Formula, Space group, Case, Method, Remark, Result, measured
CaAl2SiGeO8, P3, -, DFT-PBEsol, -, VRH shear modulus G 41.51 GPa; polycrystalline Young's modulus (Hill) 109.2 GPa; frequency of the highest optical mode at Γ in the computed cell 1112 cm-1; alloy formation enthalpy from the P-3 parent compounds CaAl2Si2O8 and CaAl2Ge2O8 4.800 meV per atom; Poisson's ratio (Voigt–Reuss–Hill average) 0.315; aggregate compressional wave velocity VP 7.026 km/s, -
La2Y2Pt2O, I4/mmm, -, DFT (r2SCAN), -, volume per atom 23 Å3/atom, -
ScInN2, C2/m, -, hybrid DFT (HSE06), -, theoretical band gap 2.6 eV, -
Sr2LaTaSe6, R-3, on the lattice of Ba2LaTaSe6, DFT (r2SCAN), -, nearest-neighbor distance averaged over all atoms 2.748 Å; Sr-site bond length averaged over the 6 nearest neighbours 3.183 Å, -
CaMg2Al2Se6, P1, -, rSCAN, -, me* 0.32 m₀, -
B19 NbPt, -, uniaxial [001] strain of +0.8%, DFT (r2SCAN), -, volume per atom 16 Å3/atom, -
Ga3AlN4, P-43m, uniaxial [001] strain of +0.8%, rev-vdW-DF2, -, theoretical band gap 2.3 eV, "Al0.25Ga0.75N (alloy): optical gap 4.2 eV (film, nanostructure, 10 K, approximate absorption edge, waveguide layer in GaN quantum dot heterostructure, photoluminescence excitation)"
LiBeAs, P63mc, -, BEEF-vdW, doubtful: the result may have an error that comes from the set-up or the analysis, single-crystal elastic constant C11 72.22 GPa; single-crystal elastic constant C12 126.3 GPa, -
BaLa2O4, Cmcm, -, MACE-MPA-0 (machine-learned potential), -, formation energy -3.3 eV/atom, -
SrGeN2O8, C2/m, -, DFT (r2SCAN), -, lowest optical phonon frequency at Γ (imaginary shown as negative) 21.01 cm-1; ε∞ (isotropic average) 3.303; static refractive index n(0) averaged over directions 1.817, -
GaScInN3, P2/m, -, DFT (r2SCAN), -, theoretical band gap 0.4 eV, -
stannite Cu2CdSiTe4, I-42m, +1% biaxial strain in the (001) plane, GW (G0W0@PBEsol), -, theoretical minimum direct energy gap 0.841 eV, -
Y2TiMoO8, I-4, -, r2SCAN-L, -, hole effective mass mh* harmonically averaged over directions 2.674 m₀, -
Ga2AlSbAs2, Cm, -, BLYP, -, theoretical band gap 0.0 eV, -
Mg2NaInSe4, Cm, -, DFT-PBEsol, -, me* 0.17 m₀, -
V3IrRh2, C2/m, -, hybrid DFT (HSE06), -, DOS near EF (about ±0.2 eV) 0.746 states/eV per atom, -